DFT results

formula  space group  functional  formation energy [eV per atom]
Mn3Ni9Ga4  P4/mmm  r2SCAN  -0.35
Cs2SrYbAs2  P-4m2, no. 115  r2SCAN+rVV10  -1.01
GaSnBrCl4  C2/m, no. 12  r2SCAN+rVV10  -1.21
Sr3B2N4  Immm  r2SCAN  -1.24
Sr3Ir4Si4  I-43m, no. 217  r2SCAN  -0.87
TlC3H2Se  P-1, no. 2  r2SCAN  -0.01
VFe2AlB4  Pmmm, no. 47  r2SCAN  -0.49
Mo2Pd9Cu  P4/mmm, no. 123  r2SCAN  -0.03
Ti2Ni2Cu  P4/mbm  r2SCAN  -0.28
Y4NS2  R-3m  r2SCAN  -1.84
PdSe2  Pnnm, no. 58  r2SCAN  -0.27
Ho3CrB7  Cmcm, no. 63  r2SCAN  -0.69
HgMn3I8  R-3m, no. 166  r2SCAN+U+rVV10  -0.70
Fr2BiInI6  Fm-3m, no. 225  r2SCAN+rVV10  -1.02
C16H13NO4S  P-1, no. 2  r2SCAN+rVV10  -0.21
Zr6WGa2  P-62m, no. 189  r2SCAN  -0.26
Ti2Nb5Mo  I4/mmm, no. 139  r2SCAN  0.01
LaRuSb2  P4/nmm, no. 129  r2SCAN+rVV10  -0.81
Cs2AgCl2F2  Cmce, no. 64  r2SCAN+rVV10  -2.01
Na2Eu(CO3)F3  Pbca, no. 61  r2SCAN  -2.76
Tl2GeCl2F4  C2/m, no. 12  r2SCAN+rVV10  -2.02
CsSrIrH6  P312  r2SCAN  -0.50
Rb4Ce3US8  R-3m, no. 166  r2SCAN+rVV10  -2.03
KLiFeBr5  C2/c, no. 15  r2SCAN+U+rVV10  -1.23
GdSiBO5  P31, no. 144  r2SCAN  -3.20
CaLaAu4  Imm2, no. 44  r2SCAN  -0.82
SrIrIn  Pnma, no. 62  r2SCAN  -0.45
La2Pd4Ge3Sb  P-4m2, no. 115  r2SCAN  -0.87
YPu4O10  I4/m  r2SCAN+U  -3.57
Tl3PbCu2F9  C2, no. 5  r2SCAN+U  -2.04
RbNpSe2  R-3m, no. 166  r2SCAN+rVV10  -1.80
NaUVO6  P21/c, no. 14  r2SCAN  -2.85